Calculated properties

Within r2SCAN meta-GGA, orthorhombic AcBr2I (Cmcm) (uniaxially strained by +3% along [010]) is found to have a frequency of the lowest Γ-point optical mode (negative values denote imaginary frequencies) of 39.54 cm-1, an average ε∞ of 4.187 and a long-wavelength index of refraction (isotropic average) of 2.046.
Within SevenNet-0 (machine-learned potential), Sc2SnSb (R-3m) (remark: doubtful: it relaxed to a cell whose proportions differ from the given one's by over 8%) is found to have a frequency of the lowest Γ-point optical mode (negative values denote imaginary frequencies) of 91.91 cm-1.